| Formula | Symmetry | Method | Remark | Magnetic moment per atom [Bohr magnetons per atom] |
|---|---|---|---|---|
| TbMn4Al8 | I4/mmm | r²SCAN | 4f moments left out | 0.00 |
| Ba9Ca17CrO27 | Cm | r2SCAN0 | the magnetic order is undecided | 0.07 |